We ran r²SCAN on tetragonal ordered Cs0.5Rb0.5K2TeH in I4/mmm (-4.5% uniaxial strain along [110]) (remark: without LO-TO splitting) and found that its highest phonon wavenumber at q = 0 (without LO–TO splitting) is 863 cm-1. When L10 NbIr is calculated with GGA-PBEsol (remark: without LO-TO splitting), the highest phonon wavenumber at q = 0 (without LO–TO splitting) is 210 cm-1. When CuAl2-type In2Cu is calculated with DFT-LDA (remark: without LO-TO splitting), the highest phonon wavenumber at q = 0 (without LO–TO splitting) is 177 cm-1. We ran GGA-PBEsol on orthorhombic MgCu2SiSe4 in Pmn21 (remark: without LO-TO splitting) and found that its highest phonon wavenumber at q = 0 (without LO–TO splitting) is 410 cm-1. When tetragonal Mo2Ge in P4/nmm (on the lattice of Ti2Ge) is calculated with GGA-PBEsol (remark: without LO-TO splitting), the highest phonon wavenumber at q = 0 (without LO–TO splitting) is 267 cm-1. When L12 Pt3Pb is calculated with WC (remark: without LO-TO splitting), the highest phonon wavenumber at q = 0 (without LO–TO splitting) is 155 cm-1. We ran HSE on rhombohedral FeAuF6 in R-3 (+0.8% biaxial strain in the (10-10) plane) (remark: without LO-TO splitting) and found that its highest phonon wavenumber at q = 0 (without LO–TO splitting) is 588 cm-1. We ran GGA-PBEsol on rhombohedral ordered MgSe0.25Te0.75 in R3m (-2.4% biaxial strain in the (0001) plane, other dimensions held) (remark: without LO-TO splitting) and found that its highest phonon wavenumber at q = 0 (without LO–TO splitting) is 321 cm-1. When orthorhombic W2Mo4RuIr in Pmmm is calculated with PET-OMAD-S (machine-learned potential) (remark: without LO-TO splitting), the highest phonon wavenumber at q = 0 (without LO–TO splitting) is 267 cm-1. We ran GGA-PBEsol on rhombohedral CaIn2SnO6 in R3 (at 3 GPa) (remark: without LO-TO splitting) and found that its highest phonon wavenumber at q = 0 (without LO–TO splitting) is 611 cm-1. We ran MACE-MPA-0 (machine-learned potential) on HfPtSn2S8 in C2/m (remark: without LO-TO splitting) and found that its highest phonon wavenumber at q = 0 (without LO–TO splitting) is 322 cm-1. We ran SevenNet-l3i5 (machine-learned potential) on tetragonal Ca2CuZnO4 in P4/mmm (remark: without LO-TO splitting) and found that its highest phonon wavenumber at q = 0 (without LO–TO splitting) is 715 cm-1. When orthorhombic Ba2ScO3 in Immm (+1.5% uniaxial strain along [001], other dimensions held) is calculated with HSE (remark: without LO-TO splitting), the highest phonon wavenumber at q = 0 (without LO–TO splitting) is 446 cm-1. We ran rVV10 on trigonal ordered In0.5Ga0.5Se in P3m1 (at 2 GPa) (remark: without LO-TO splitting) and found that its highest phonon wavenumber at q = 0 (without LO–TO splitting) is 260 cm-1. We ran PET-OMat-S (machine-learned potential) on orthorhombic InAl5 in Pmmm (on the lattice of AgAl5) (remark: without LO-TO splitting) and found that its highest phonon wavenumber at q = 0 (without LO–TO splitting) is 335 cm-1. When Pb2GeTe2F2 in P-4m2 is calculated with r²SCAN (remark: without LO-TO splitting), the highest phonon wavenumber at q = 0 (without LO–TO splitting) is 230 cm-1.